Zr3Ni4Ge4 in Immm, +4.5% shear strain between [100] and [010] by PBEsol => computed band gap 0.00 eV
Ir3In4 in R-3m by LDA => computed band gap 0.00 eV
ZnScPdNi in F-43m by HSE06 => computed band gap 0.00 eV
Nb3Se2 in I4/mmm, +2% (001) biaxial strain by rev-vdW-DF2 => computed band gap 0.00 eV
ordered In0.75Ga0.25Te0.5Se0.5 in R3m, -1.2% (0001) biaxial strain by HLE17 => computed band gap 0.52 eV
ordered LaAuAl0.5In0.5Ga2 in Pmm2 by r2SCAN+rVV10+SOC => computed band gap 0.00 eV
CaRh2O6 in P-31m by r2SCAN => computed band gap 0.00 eV
MgZrRuRh in P-42m by PBEsol => computed band gap 0.00 eV
MgSc2Se2S2 in C2 by DD-r2SCANH => computed band gap 3.80 eV
SiS2 (silicon(IV) sulfide) in P21/c by r2SCANh+SOC => computed band gap 4.12 eV
Hg4SnSe2Te3 in R3m by HSEsol => computed band gap 0.00 eV
PbHfSiO5 in C2/c, -0.75% (100) biaxial strain by HSE06 => computed band gap 4.67 eV